DFT results

compound & space group & case & functional & remark & result \\
\hline
MgPb2SnSe2S2 & P2/m & - & DFT-HSE06 & doubtful: the cell and its end members may not have kept one structure & energy of mixing from MgPb2SnS4 and MgPb2SnSe4 in the P2/m structure 18.46 meV/atom \\
Ba2Cu2CoO2Se2 & I4/mmm & - & DFT (LDA) & - & density of states within about 0.2 eV of the Fermi level 0.602 states/eV per atom; spin polarisation near the Fermi level -72.68 %; largest spin moment on one atom 1.919 μB \\
BaLa2O3 & P-3m1 & - & MACE-MPA-0 (machine-learned potential) & - & lowest optical phonon at the zone centre (negative if imaginary) 69.00 cm⁻¹ \\
Sr2AgP & R-3m & - & rMS-RPBEl & - & computed smallest direct gap 0.885 eV \\
Ta4V3 & P6/mmm & - & DFT-r2SCAN & - & density of states within about 0.4 eV of the Fermi level 0.963 states/eV per atom \\
SiC & Cmmm & +0.8% biaxial strain in the (001) plane & PET-OMat-S+D3(BJ) (machine-learned potential) & - & energy relative to the unstrained cell 1.657 meV/atom; mean in-plane stress, positive in tension 2.231 GPa \\
Li2Cd2PBi & R3m & - & DFT-PBEsol & without LO-TO splitting & highest zone-center phonon 302 cm⁻¹ \\
Hf3TiN4Br4 & Pm & - & MGGAC & - & computed band gap 1.77 eV \\
CoCu3 & R-3m & constrained to the CoPt3 lattice & DFT-PBEsol & - & magnetic moment 0.45 μB per atom \\
Y2Rh4AlGa3 & Amm2 & - & r2SCAN+rVV10 & - & density of states within about 0.2 eV of the Fermi level 0.470 states/eV per atom \\
wolframite-type scandium tantalate & P2/c & uniaxial strain ∥ [010]: -2% & DFT (LDA) & - & volume 11.2 Å³ per atom \\
Mg3HgO4 & Cmmm & - & DFT-r2SCAN & - & volume 10.7 Å³ per atom \\
Hg2SnGeP4 & I-4 & - & DFT-HSE06 & - & computed smallest direct gap 0.608 eV; hole mass (harmonic mean over directions) 0.106 m_e \\
SnZnTe2 & P3m1 & - & DFT (LDA) & - & volume 31.2 Å³ per atom \\
ZrGaZn2 & I4/mmm & - & DFT-PBEsol & - & density of states within about 0.2 eV of the Fermi level 0.538 states/eV per atom; mean Fermi velocity 5.598 10⁵ m/s; shear modulus (Hill average) 40.21 GPa; Young's modulus (Hill average) 106.7 GPa; elastic constant C11 171.7 GPa; elastic constant C12 89.14 GPa \\
SiAsH & R3m & - & r2SCAN+D3(BJ) & doubtful: two programs disagree under rev-vdW-DF2 & lattice constant c 14.87 Å \\